With harmonic transition-state theory on r²SCAN+rVV10//rev-vdW-DF2, we obtain for the reaction NH3* → NH2* + H* on Mo(321) precovered with 9.0 C per nm² (1.11 nm² cell) (remark: the same calculation in rev-vdW-DF2 missed its lab check on clean surfaces' barriers; the surface itself rearranges; the search may have missed a lower arrangement of the layer; may include a further rebuilding of the surface; any barrier to entering the layer is left out) a log10 of the probability of reaction per impinging gas molecule at 300 °C, provided the layer does not block it of 0.0.

With harmonic transition-state theory on r²SCAN+rVV10//rev-vdW-DF2, we obtain for the formation of OH* and H* from H$_2$O* on the Ru(0001) slab with EtCp preadsorbed at a surface density of 1.9 nm⁻² (lateral cell area: 1.59 nm²) (remark: the same calculation in rev-vdW-DF2 missed its lab check on clean surfaces' barriers; any barrier to entering the layer is left out) a log10 of the probability of reaction per impinging gas molecule at 300 °C, provided the layer does not block it of -1.9.

With harmonic transition-state theory on r²SCAN+rVV10//rev-vdW-DF2, we obtain for the reaction AlH3(N(CH3)3)* → AlH2(N(CH3)3)* + H* on Al-terminated θ-CuAl2(001) precovered with 21.9 Cu per nm² (lateral cell area: 1.46 nm²) (remark: the same calculation in rev-vdW-DF2 missed its lab check on clean surfaces' barriers; the layer has a lower arrangement that the search missed; the barrier may be far too high, as the path may not begin at the reactant's lowest pose; the surface itself rearranges; counts from the reactant's rearranged layer; the top may be too high, as its layer is in a higher form than the reactant's; the layer is metastable; may be too fast, as any rise to the separated fragments isn't counted) a log10 of the probability of reaction per surface impingement from the gas at 300 °C of 0.0.

Calculations on the reaction RhCp(CO)2* → RhCp(CO)* + CO* on Rh(111) precovered with 1.3 (Cp) per nm² (lateral cell area: 1.57 nm²) with harmonic transition-state theory on r²SCAN+rVV10//rev-vdW-DF2 (remark: the same calculation in rev-vdW-DF2 missed its lab check on clean surfaces' barriers; the slab's lower magnetic state isn't used; may be too fast, as any rise to the separated fragments isn't counted) yield a log10 of the probability of reaction per impinging gas molecule at 300 °C, provided the layer does not block it of 0.0.

With harmonic transition-state theory on optB88-vdW//rev-vdW-DF2, we obtain for the bond-breaking step NH$_3$* → NH$_2$* + H* on fluorine-precovered iridium (111), 7.8 F nm⁻² (lateral cell area: 1.03 nm²) (remark: the same calculation in rev-vdW-DF2 missed its lab check on clean surfaces' barriers; any barrier to entering the layer is left out) a log10 of the probability of reaction per impinging gas molecule at 300 °C, provided the layer does not block it of 0.0.

With harmonic transition-state theory on optB88-vdW//rev-vdW-DF2, we obtain for AlH$_2$Cl* → AlH$_2$* + Cl* on Al/Ir-terminated IrAl(110) (remark: the same calculation in rev-vdW-DF2 missed its lab check on barriers) a log10 of the probability of reaction per surface impingement from the gas at 300 °C of 0.0.

Calculations on the reaction Mo(CO)6* → Mo(CO)5* + CO* on Si-terminated tetragonal MoSi2(112) precovered with 15.7 Si per nm² (lateral cell area: 1.65 nm²) with harmonic transition-state theory on rev-vdW-DF2 (remark: this method missed its lab check on clean surfaces' barriers; the barrier may be far too high, as the path may not begin at the reactant's lowest pose; the surface itself rearranges; the layer rearranges into a lower form than its reference; the search may have missed a lower arrangement of the layer; the layer is metastable; the barrier may be far too high, as the top wasn't joined to the reactant; no saddle, as the path falls straight to the products) yield a log10 of the probability of reaction per surface impingement from the gas at 300 °C of -0.4.